## (10-10) surface of wurtzite (P63mc) GaN, with water at a chemical potential of -1.5 eV from a free molecule's energy at 0 K, lowest termination found
r2SCAN+rVV10 results
remark: not checked against measurements
water areal density: 6.1 H2O per nm²